Within DFT-HSE06, Zn2AuCdY4 (space group Pmm2, orthorhombic) (remark: doubtful: it includes the strain energy of another functional's geometry) is found to have a heat of formation of -0.53 eV atom⁻¹.